{"compound": "polar Pca2_1 HfO₂(001) slab between the (110) faces of two molybdenum electrodes shorted together", "system": "8 cation planes thick, bcc Mo strained to fit the film, abrupt single-domain model, polarization counted from cubic fluorite, with 1/2 O added and 1/2 H added for each outermost cation at its top interface, polarized toward the top interface", "method": "LDA on r2SCAN+rVV10 geometries", "remark": "not checked against measurements", "shift of the top interface's electron barrier from the stoichiometric interface's [eV]": -0.58}
{"compound": "ordered Mg₀.₁₂₅Zn₀.₈₇₅Se", "space_group": "F4̄3m", "system": "Au in an interstitial position, ordered compound, μ_i set to the pure elements", "method": "HSE06", "remark": "a lower state may be missing; not checked against measurements", "formation energy with Fermi level in mid gap [eV]": 1.99, "most stable charge with Fermi level in mid gap [e]": 1, "formation energy with Fermi level at valence band top (charge +1) [eV]": 0.74, "formation energy with Fermi level at valence band top (charge 0) [eV]": 3.21}
{"compound": "Ir(111) covered by a quarter monolayer of fcc-hollow O in a (2×2) structure", "system": "band of the umbrella of CH3 bonded to Pt (the lower in wavenumber of 2 such; 2 modes per cell) at the reacting site after the step Pt(MeCp)Me3 → C9H15Pt* + H* (Pt(MeCp)Me3 dissociates at a C-H bond of the ring's methyl), lateral cell size 1.0 nm²", "method": "PBEsol", "remark": "such values missed their lab check in r2SCAN+rVV10; the product may have lower forms", "harmonic wavenumber (intensity-weighted mean) [cm-1]": 1184}
{"compound": "F-terminated α-Al₂O₃(0001) (15.3 F/nm²)", "system": "ligand transfer F* + TiCl4 → Cl* + TiFCl3, which hands Cl to a top Al atom (originally bonded to 3 O and 3 F; already with 2 Cl in place of as many F), lateral cell area of 1.37 nm²", "method": "HSE06-D3(BJ)//r2SCAN+rVV10", "remark": "not checked against measurements; a surface atom is also pulled from its site", "reaction energy (from the separated reactants to the adsorbed products, before desorption) [eV]": 0.88}
{"compound": "gaseous Cr(CO)5(NCMe)⁺", "system": "cation of: (acetonitrile)pentacarbonylchromium", "method": "ωB97M-V//ωB97X-D3(BJ)", "ground-state spin multiplicity": 2}
{"compound": "InGaZnO₄ glass", "system": "reaction Ga-O + NH3 → Ga-NH2 + H-O of one molecule with one Ga-O bond, for one 1.91 Å Ga–O bond chosen for a low-energy transition state, attacked Ga bonded to 5 O, leaving O bonded to 2 Ga and 1 In at 104° and 105° to that bond", "method": "r2SCAN on r2SCAN+rVV10 geometries", "remark": "the same calculation in r2SCAN+rVV10 missed its lab check on reaction energies; a learned potential made the glass; other bonds change too; the search is unsure in glasses with a metal", "reaction energy (from the free gas and the empty glass, negative if favourable) [eV]": 0.47}
{"compound": "substitutional nitrogen (N_O) near the interface in an amorphous SiO₂-on-InGaZnO₄ stack, both layers amorphous", "system": "5.5 Å from interface 1 in a-SiO₂, coordinated by 2 Si", "method": "HSE06", "remark": "one site in one model; a metastable level; this method missed its lab check", "transition level above valence band of amorphous InGaZnO4 (+1/0) [eV]": 1.12, "transition level below conduction band of amorphous InGaZnO4 (+1/0) [eV]": 1.50, "transition level above valence band of amorphous SiO2 (+1/0) [eV]": 1.87, "transition level below conduction band of amorphous SiO2 (+1/0) [eV]": 5.60}
{"compound": "cubic AsB", "system": "W in an interstitial position, electrically neutral", "method": "HSE06 (partly with r2SCAN force constants) + T-matrix", "remark": "not checked against measurements; from a small supercell, whose images affect the defect strongly", "lowest resonant phonon-scattering frequency (sharp or broad, from the scattering phase shifts) [THz]": 2.8}
{"compound": "antiferrodistortive O₃SrTi", "system": "Re incorporated on the Ti sublattice, charge +2, spin 1/2, about C1 symmetry, nucleus: O with 1 Re at 1.95 Å, 1 Ti at 2.02 Å and 2 Sr at 2.72 to 2.74 Å, 1.95 Å from the atom with the most spin", "method": "HSE06", "remark": "some of the distortion may be the host's own", "net p spin on the atom (in its PAW sphere) [electrons]": 0.043}
{"compound": "a-Ga-Zn-O (cation ratio Ga:Zn = 1:2)", "system": "Ga atom (bonded to 4 O; 3.77 Å from the defect) at an O vacancy (charge 0; the missing O was bonded to 1 Ga and 2 Zn; nearest metals Zn at 1.3 Å, Ga at 1.6 Å, Zn at 1.7 Å, Zn at 3.4 Å and Ga at 3.5 Å)", "method": "r2SCAN", "remark": "such values missed their lab check; a learned potential made the glass; the sign means little, as η is near 1", "quadrupole coupling C_Q of ⁷¹Ga [MHz]": 10.2, "field-gradient asymmetry η": 0.92}
{"compound": "clean Ta(110)", "system": "Cl atom (bonded to 3 Ta of the surface) of reacted ClF3 (split into Cl (on Ta) and 3 × F (on Ta)), surface concentration Γ = 0.81 nm⁻²", "method": "r2SCAN on r2SCAN+rVV10 geometries", "remark": "other products may be lower", "Bader charge of Cl (ground state) [e]": -0.70, "Bader charge of Cl (with the core hole, counting its charge) [e]": -0.14, "adsorbate's gain of Bader electrons with the core hole (which overstates the charge transfer)": 0.47}
{"compound": "orthorhombic O₃PbZr", "system": "Ru incorporated on the Zr sublattice", "method": "G0W0 from r2SCAN + r2SCAN relaxation energies", "remark": "less sure for a partly filled d or f shell; the host's gap is unsure; not converged with the cell's size; not checked against measurements", "transition level above valence band (-1/-2) [eV]": 3.05}
{"compound": "monoclinic HfO₂", "space_group": "P2₁/c", "system": "Li in an interstitial position complexed with Y incorporated on the Hf sublattice, charge +1, spin 1/2, about C1 symmetry, nucleus: O with 3 Hf at 2.04 to 2.18 Å, 2.65 Å from the atom with the most spin", "method": "PBEsol on HSE06 geometries", "remark": "a lower, rearranged state exists", "isotropic ¹⁷O hyperfine coupling a [MHz]": -8.13, "axial ¹⁷O hyperfine coupling b (A∥ = a + 2b) [MHz]": -18.3, "quadrupole coupling eQVzz/h of ¹⁷O [MHz]": -1.72, "net spin on the atom (in its Voronoi cell) [electrons]": 0.118}
{"compound": "bare Ag(111)", "system": "ordered monolayer of the sulfonic acid C18H38O3S (R-SO3H → RSO3* + ½ H2, R = octadecyl), 3.47 molecules per nm², 1 per cell", "method": "rev-vdW-DF2", "number of gauche bonds in the tails [per cell]": 0, "mean number of bonds to the surface [per molecule]": 3, "mean bond length from the molecule's O to the surface's Ag [Å]": 2.37}
{"compound": "CH₃-terminated amorphous SiO₂ (4.1 Si-CH₃ nm⁻²)", "system": "C atom (bonded to 3 H and C; one of 4 alike) of intact adsorbed Hf(OEt)4, surface concentration Γ = 0.34 nm⁻²", "method": "PBEsol ΔSCF on r2SCAN+rVV10 geometries", "remark": "its lab check passed, but had no case like this; one small patch, and a learned potential made the glass", "core-level C 1s binding energy (from the vacuum level of the adsorbate-free surface, calibrated to one measured line) [eV]": 289.40}
{"compound": "a free-standing (110) film of 10 cation layers cut from zinc blende (F-43m) GaN", "system": "indexed on a 4.5 × 4.5 × 4.5 Å cell, 2×2 cell, with 3 H2O taken up on each face per 57 Å² cell", "method": "r2SCAN+rVV10", "remark": "not checked against measurements", "change from the bulk in the spacing between cation layers 1 and 2 (counted from the surface, mean of both faces) [%]": 4.8, "change from the bulk in the spacing between cation layers 2 and 3 (counted from the surface, mean of both faces) [%]": -2.3, "change from the bulk in the spacing between cation layers 3 and 4 (counted from the surface, mean of both faces) [%]": 0.9, "change from the bulk in the spacing between cation layers 4 and 5 (counted from the surface, mean of both faces) [%]": -0.7, "change from the bulk in the spacing between cation layers 5 and 6 (counted from the surface, mean of both faces) [%]": 0.4}
{"compound": "HfO₄Si", "space_group": "I4₁/amd", "system": "N incorporated on the O sublattice complexed with N incorporated on the O sublattice, charge +1, spin 1/2, about C1 symmetry, nucleus: Hf with 6 O at 2.04 to 2.40 Å and 2 N at 2.14 to 2.25 Å, 2.14 Å from the atom with the most spin", "method": "r2SCAN on HSE06 geometries", "remark": "a lower, rearranged state exists; the isotropic part lacks core polarization", "isotropic ¹⁷⁷Hf hyperfine coupling a [MHz]": -13.4, "axial ¹⁷⁷Hf hyperfine coupling b (A∥ = a + 2b) [MHz]": 2.29}
{"compound": "the aqueous cleavage of the Ge-O bond of Ge(GeH3)3-OGeH3 (a cluster model of germanium's native oxide) by HCl", "system": "3 further explicit waters, etchant at 1 mol/L, its parts already together, associative path", "method": "B3LYP-D4/C-PCM", "remark": "this method missed its lab check; rough, as its top isn't a saddle", "Gibbs energy rise at 25 °C (between the two points that set ωB97M-V's barrier) [kJ/mol]": 23.4}
{"compound": "gas-phase abstraction Al(CH3CH(CH3)O)(CH3)2 + H → Al(CH3CH(CH3)O)(CH2)(CH3) + H2", "method": "transition-state theory with Eckart tunneling on PW6B95-D3(BJ)//ωB97X-D3(BJ)", "log10 of the rate constant in cm³ molecule⁻¹ s⁻¹ (100 °C, high-pressure limit)": -14.1, "log10 of the rate constant in cm³ molecule⁻¹ s⁻¹ (200 °C, high-pressure limit)": -13.5, "log10 of the rate constant in cm³ molecule⁻¹ s⁻¹ (300 °C, high-pressure limit)": -13.0, "log10 of the rate constant in cm³ molecule⁻¹ s⁻¹ (400 °C, high-pressure limit)": -12.7}
{"compound": "first intermediate in the aqueous cleavage of the Si-C bond of Si(OH)3-CH2Si(OH)3 (a cluster model of SiC or SiCO) by acid hydrolysis with H3O⁺", "system": "3 further explicit waters, etchant at 1 mol/L, dissociative path; at this point: with the bond whole", "method": "B3LYP-D4/C-PCM", "Si-C distance (bond to the leaving group) [Å]": 1.992}
{"compound": "the reaction Cu(CH3NC(CH3)NCH2)* → Cu* + CH3NC(CH3)NCH2* on Cu(111)", "method": "harmonic transition-state theory on optB88-vdW//rev-vdW-DF2", "remark": "the same calculation in rev-vdW-DF2 missed its lab check on barriers", "log10 of the forward rate constant in s⁻¹ (200 °C)": 9.4, "log10 of the forward rate constant in s⁻¹ (300 °C)": 9.9, "log10 of the forward rate constant in s⁻¹ (400 °C)": 10.2, "log10 of the backward rate constant in s⁻¹ (300 °C, per site at unit coverages)": 10.4}
{"compound": "Mo₃Si", "space_group": "Pm3̄n", "system": "interstitial Pd (Pdᵢ) diffusion", "method": "r2SCAN", "Bader charge of Pd (at the transition state) [e]": -1.32, "magnetic moment of Pd (at the transition state) [μB]": 0, "relaxation volume (at the transition state) [Å³]": 25.4, "shortest Pd-Si distance (at the transition state) [Å]": 2.04, "shortest Pd-Mo distance (at the transition state) [Å]": 2.32}
{"compound": "Ni₃Si", "space_group": "Pm3̄m", "system": "interstitial Zn (Znᵢ) diffusion", "method": "RPBE on r2SCAN geometries", "remark": "not checked against measurements", "migration barrier (within the (001) plane) [eV]": 0.67, "migration barrier (in all three dimensions) [eV]": 1.15, "solution energy at the highest saddle (against bulk Zn) [eV]": 4.09, "energy of the true interstitial above the lowest form, where it takes a host atom's site [eV]": 0.57, "migration barrier as a true interstitial, never resting on a host atom's site [eV]": 0.94}
{"compound": "the reaction C2H2* → CHC* + H* on Ru/Si-terminated CsCl-type RuSi(110) precovered with 9.3 SiCl per nm²", "system": "0.97 nm² cell", "method": "harmonic transition-state theory on r2SCAN+rVV10//rev-vdW-DF2", "remark": "the same calculation in rev-vdW-DF2 missed its lab check on clean surfaces' barriers; the layer has a lower arrangement that the search missed; the surface itself rearranges; the layer rearranges into a lower form than its reference", "log10 of the reaction probability per collision from the gas (300 °C, if the layer doesn't block it)": -6.1}
{"compound": "otherwise adsorbate-free GaSb(110) surface", "system": "reaction SiH3* → SiH2* + H* (decomposition of an adsorbed fragment; the group's H moves to a surface Ga atom that is two bonds from its site, and its Si atom bonds to a surface Sb atom that is bonded to its site) at two bonded surface atoms (Ga-SiH3 and Sb-H), 1.58 nm² slab cell", "method": "transition-state theory on HSE06-D3(BJ)//r2SCAN+rVV10", "remark": "r2SCAN+rVV10 missed its lab check on barriers", "log10 of the rate constant of crossing the barrier in s⁻¹ (400 °C)": 2.3, "log10 of the rate constant of crossing the barrier in s⁻¹ (550 °C)": 4.1, "log10 of the rate constant of crossing the barrier in s⁻¹ (700 °C)": 5.4}
{"compound": "SiH2(NEt2)2 adsorbed on chlorinated rutile TiO2(110), with 2.6 terminal Cl and 2.6 bridging Cl per nm²", "system": "coverage 0.44 per nm², intact", "method": "RPBE-D3//r2SCAN+rVV10", "remark": "not checked against measurements; the gap nearly closes, so it's sensitive to the cell and method; depends on the slab's thickness; at best metastable, as a reacted form is lower in r2SCAN+rVV10", "adsorption energy (negative if bound) [eV]": -1.17}
{"compound": "gaseous C2F5CH2OH", "system": "name: 2,2,3,3,3-pentafluoro-1-propanol", "method": "CCSD(T)//ωB97X-D3(BJ)", "remark": "not checked against measurements", "adiabatic electron affinity (the anion is in loosely held pieces) [eV]": 0.21, "anion vertical detachment energy (the anion is in loosely held pieces) [eV]": 4.71}
{"compound": "gaseous CoCp(vtms)", "system": "name: (cyclopentadienyl)(vinyltrimethylsilane)cobalt", "method": "ωB97M-V//ωB97X-D3(BJ)", "Co 3d share of the orbital emptied by vertical ionization [%]": 72, "C 2p share of the orbital emptied by vertical ionization [%]": 24, "root-mean-square radius of the orbital emptied by vertical ionization [Å]": 1.4}
{"compound": "amorphous HfAl2O5", "system": "one Kr atom", "method": "r2SCAN on r2SCAN+rVV10 geometries", "remark": "not checked against measurements; a learned potential made the glass; in some cells one of the path's saddles is unconfirmed, so the barrier may be too low, or a lower path may be missing", "barrier to permeation (highest point of the easiest path through the glass, relative to the free gas, median over 5 cells) [eV]": 7.00}
{"compound": "Si(100)-(2×1), with one H on each dimer atom", "system": "reaction Si-H* + InCp → Si-In* + CpH (ligand exchange on a hydrogen-ended surface), 1.18 nm² cell", "method": "transition-state theory on rev-vdW-DF2//r2SCAN+rVV10", "remark": "not checked against measurements", "log10 of the rate constant of crossing the barrier in s⁻¹ (from the adsorbed state, 300 °C)": 3.7, "log10 of the rate constant of crossing the barrier in s⁻¹ (from the adsorbed state, 400 °C)": 5.1}
{"compound": "TiN(111), with a full layer of NH in the places of the next N", "system": "C atom (in C9H21O3Ti; bonded to H, O and 2 C; one of 3 alike) of the adsorbed product of the step N-H* + Ti(OiPr)4 → N-Ti(OiPr)3* + iPrOH, coverage 1.08 per nm²", "method": "r2SCAN ΔSCF on r2SCAN+rVV10 geometries", "remark": "not checked against measurements; an idealized termination; the product may have lower forms; the hole is probably overscreened in this small cell", "core-level C 1s binding-energy shift (relative to C bonded to H, O and 2 C in gaseous Ti(OiPr)4, after adding the adsorbate-free surface's work function) [eV]": -1.42, "final-state (screening) part of the C 1s shift (relative to C bonded to H, O and 2 C in gaseous Ti(OiPr)4, after adding the adsorbate-free surface's work function) [eV]": -1.28}
{"compound": "zinc-blende GaAs", "space_group": "F-43m", "system": "As on Ga's site next to Cu on Ga's site, charge 0, atom: As with 1 Cu at 2.36 Å and 3 Ga at 2.41 to 2.42 Å, 2.4 Å from the defect", "method": "r2SCAN ΔSCF", "remark": "such values missed their lab check; one k-point can split like atoms by about 0.3 eV", "core-level As 3d binding-energy shift (relative to the perfect crystal) [eV]": -0.49, "initial-state part of the As 3d shift (relative to the perfect crystal) [eV]": -0.50, "final-state (screening) part of the As 3d shift (relative to the perfect crystal) [eV]": 0.01}